Computed values

thermal ALD of Ru on Ru(0001) from RuF5, then HCHO (doses: 10 Pa for 2 s then 100 Pa for 10 s, with 5 s purges) was studied in a mean-field microkinetic model on optB88-vdW//rev-vdW-DF2 (worse than guessing on published processes) (remark: this model missed its lab check; near this end, the outcome rests on a by-product's vapour pressure, which is very unsure; near this end, a gap in growth may be false, as a full layer can jam in the model), where its upper edge of the ALD window within the scanned range of 50 to 400 °C equals 200 °C.

Within a mean-field microkinetic model on optB88-vdW//rev-vdW-DF2 (worse than guessing on published processes), O₃-based thermal ALD of rhodium on Rh(111) from the acetylacetonate precursor Rh(C₂H₄)₂(acac) (doses: 10 Pa for 2 s then 100 Pa for 10 s, with 5 s purges, acac: acetylacetonate) (remark: this model missed its lab check; depends on steps whose barriers are unknown; the model has no sink for the precursor's carbon, so any that stays limits growth; no sign that the precursor is stable) is found to have an upper edge of the ALD window within the scanned range of 50 to 400 °C of 400 °C.